DFT results

Measurements on InSb (F-43m) find a formation enthalpy of -30.5 kJ/mol, or -0.158 eV/atom (298.15 K). SevenNet-0 (machine-learned potential) gives β-tin-type InSb in I-4m2 a formation energy of 0.0 eV/atom.